Simulation summary

| Compound | Symmetry | System | Theory | Remark | Result |
|---|---|---|---|---|---|
| InNb2 | #11 | - | optB86b-vdW | doubtful: the average over energy may be far from the value at the Fermi level itself, and can even change the other way | average DOS within approximately ±0.4 eV of the Fermi level 0.729 states/eV per atom |
| CoPdO2 delafossite | - | rhodium dopant on a palladium site, 14.3% Rh | r²SCAN | - | average DOS within approximately ±0.4 eV of the Fermi level 0.196 states/eV per atom |
| SmRu3B2 | P6/mmm | La substituting for Sm, 1 in 6 | GGA-PBEsol | - | substitutional energy -0.12 eV |
| Hf5Ge3N | #193 | neutral carbon interstitial, 36-atom cell | r2SCAN+SOC | - | average DOS within approximately ±0.4 eV of the Fermi level 0.354 states/eV per atom |
| AlAg2ZnBa4 | #25 | - | GAM | doubtful: it includes the strain energy of another functional's geometry | mixing energy relative to Ba4Zn3Al and Ba4Ag3Al in the Pmm2 structure 11.94 meV per atom |
| CdCuCsSeS | #12 | - | GGA-PBEsol | - | K_0 21 GPa |
| MoW5Ta2N8 | #1 | neutral tungsten vacancy (site 2 of 5), 32-atom cell | r²SCAN | - | average outward displacement of the defect's nearest neighbors 0.070 Å; maximum host-atom displacement Δr_max 0.131 Å |
| IrFeTi2 | #123 | - | optB88-vdW | - | average DOS within approximately ±0.4 eV of the Fermi level 0.808 states/eV per atom; degree of spin polarisation around E_F 30.96 %; highest spin magnetic moment among all atomic sites 0.906 μB |
| potassium tantalum oxide (10-11) surface | #148 | 13.6 Å film | HISS | - | IP 7.55 eV |
| wolframite-type ScTaO4 | P2/c | In substituting for Ta, 1 in 8 | GGA-PBEsol | - | substitutional energy 9.45 eV |
| K4Cs2I5Br | #38 | - | LDA | doubtful: it includes the strain energy of another functional's geometry | mixing energy relative to CsK2Br3 and CsK2I3 in the I4/mmm structure 11.30 meV per atom |
| PtNa2Te2 | #36 | - | PET-OMat-S (machine-learned potential) | - | lowest zone-center optical phonon frequency (negative if imaginary) 15.05 cm^-1 |